Calculated properties

W(110) (clean surface), reaction [C3H2N2]H* + Hf(NMe2)4 → [C3H2N2]Hf(NMe2)3* + HNMe2 (Hf(NMe2)4 = tetrakis(dimethylamido)hafnium) at a full inhibitor layer of imidazole (bound by imidazole → C3H3N2* + ½ H2; 6.1 per nm²), less one molecule per cell,, 1.48 nm² cell by rev-vdW-DF2//r²SCAN+rVV10 (remark: not checked against measurements) => ΔE‡ relative to the separated reactants 0.41 eV, activation barrier from the adsorbed state 1.43 eV, energy of the adsorbed products relative to the separated reactants 0.07 eV, overall reaction energy, separated reactants to separated products -0.12 eV
bare TiN(100) slab, reaction [C4H9S]* + Ru(EtCp)(NC4H4) → EtCp* + [C4H9S]Ru(NC4H4) (Ru(EtCp)(NC4H4) = (ethylcyclopentadienyl)(pyrrolyl)ruthenium) at a full inhibitor layer of butanethiol (bound by BuSH → C4H9S* + ½ H2; 5.6 per nm²), less one molecule per cell,, 1.78 nm² cell by optB88-vdW//r²SCAN+rVV10 (remark: not checked against measurements; from a constrained structure, not a true saddle; its electronic state is in doubt; the reference layer relaxed to a lower form) => ΔE‡ relative to the separated reactants 3.84 eV, activation barrier from the adsorbed state 4.56 eV
Ru(0001) (clean surface), reaction TiBr4 → TiBr3* + Br* at a full inhibitor layer of aniline (bound by aniline → C6H6N* + ½ H2; 1.9 per nm²), 1.57 nm² cell by r²SCAN+rVV10 (remark: not checked against measurements; from a constrained structure, not a true saddle) => ΔE‡ relative to the separated reactants -3.95 eV, transition-state energy difference between the inhibited and uninhibited surfaces (inhibited − uninhibited, each at its best site) 0.39 eV
bare Cu(111), reaction [C4H9S]* + SiH3(NSi2H6) → NSi2H6* + [C4H9S]SiH3 at a full inhibitor layer of butanethiol (bound by BuSH → C4H9S* + ½ H2; 6.1 per nm²), 1.48 nm² cell by r²SCAN+rVV10 (remark: not checked against measurements; a surface atom is drawn up, over an unknown barrier; from a constrained structure, not a true saddle) => ΔE‡ relative to the separated reactants 4.65 eV, activation barrier from the adsorbed state 4.93 eV
a-Al₂O₃ (7.2 OH/nm²), reaction O-H* + MoCl5 → O-MoCl4* + HCl at a full inhibitor layer of FC6H4NH2 (bound by FC6H4NH2 + OH* → C6H5NF* + H2O; 3.6 per nm²), less one molecule per cell,, 1.11 nm² cell by optB88-vdW//r²SCAN+rVV10 (remark: not checked against measurements; one patch of a glass that a learned potential made; the slab has a lower form) => ΔE‡ relative to the separated reactants -0.52 eV, activation barrier from the adsorbed state 0.70 eV, transition-state energy difference between the inhibited and uninhibited surfaces (inhibited − uninhibited, each at its best site) 0.71 eV
amorphous SiO2 with 4.1 OH per nm², reaction [C2H3O2]* + CoCp(CO)2 → [C2H3O2]Co(C5H5)(CO)* + CO (CoCp(CO)2 = dicarbonyl(cyclopentadienyl)cobalt) at a full inhibitor layer of acetic acid (bound by AcOH + OH* → C2H3O2* + H2O; 3.4 per nm²), less one molecule per cell,, 1.45 nm² cell by optB88-vdW//r²SCAN+rVV10 (remark: not checked against measurements; an unconfirmed saddle; one patch of a glass that a learned potential made; the slab has a lower form) => ΔE‡ relative to the separated reactants 1.06 eV, activation barrier from the adsorbed state 1.88 eV
a-HfO₂ (6.7 OH/nm²), reaction O-H* + Hf(OiPr)4 → O-Hf(OiPr)3* + iPrOH (Hf(OiPr)4 = tetraisopropoxohafnium) at a full inhibitor layer of (dimethylamino)trimethylsilane (bound by SiMe3(NMe2) + H* → SiC3H9* + C2H7N; 2.5 per nm²), less one molecule per cell,, 1.19 nm² cell by r²SCAN+rVV10 (remark: not checked against measurements; one patch of a glass that a learned potential made) => ΔE‡ relative to the separated reactants -1.19 eV, activation barrier from the adsorbed state 0.04 eV, transition-state energy difference between the inhibited and uninhibited surfaces (inhibited − uninhibited, each at its best site) 1.49 eV, energy of the adsorbed products relative to the separated reactants -1.37 eV, overall reaction energy, separated reactants to separated products -0.78 eV
Mo(110) (clean surface), reaction Mo(CO)6 → Mo(CO)5* + CO* at a full inhibitor layer of octylphosphonic acid (bound by OctPO3H2 → PC8H18O3* + ½ H2; 5.9 per nm²), 1.54 nm² cell by rev-vdW-DF2//r²SCAN+rVV10 (remark: not checked against measurements; from a constrained structure, not a true saddle; the inhibitors move aside, over an unknown barrier) => ΔE‡ relative to the separated reactants 13.84 eV, activation barrier from the adsorbed state 14.14 eV, transition-state energy difference between the inhibited and uninhibited surfaces (inhibited − uninhibited, each at its best site) 18.46 eV